Compound, Space group, Case, Functional, Remark, Result
Cs2 Ir1 O6 Rb1, Fm-3m, -, PBEsol, -, mean electron mass 1.09 electron masses
LaRu2SiAs, I4mm, +1% biaxial strain in the (001) plane, r²SCAN, -, strain normal to the (001) plane -0.913 %
Si2 V3 W1, Fmm2, -, LDA, doubtful: it includes the strain energy of another functional's geometry, energy of formation -0.4 eV per atom
Cd1 S4 Se2 Zn5, P3m1, +2.25% shear strain between [11-20] and [1-100], PBEsol+D3(BJ), -, computed smallest direct gap 0.639 eV